{"compound": "β-silicon nitride", "system": "H–H complex (Hᵢ–Hᵢ), charge 0", "method": "r2SCAN", "remark": "such values missed their lab check; the frozen core may make Si's shifts 10 to 20% too large", "initial-state Si 2p core-level shift (CLS) in binding energy vs. pristine bulk, mean over 3 atoms 2.7 Å from the defect centre [eV]": 0.01, "initial-state Si 2p core-level shift (CLS) in binding energy vs. pristine bulk, mean over 2 atoms 3.1 Å from the defect centre [eV]": 0.01, "Si 2p binding energy shift relative to defect-free bulk in the initial-state approximation (single atom 3.9 Å from the defect centre) [eV]": 0.02}
{"compound": "substitutional Cl at the O site in a-InGaZnO with In:Ga:Zn = 2:1:1", "system": "mean over sites, Fermi level at the conduction band minimum, against ½Cl2 and ½O2", "method": "r2SCAN", "remark": "a learned potential made the glass; not checked against measurements", "formation energy in charge state +1 [eV]": 1.73}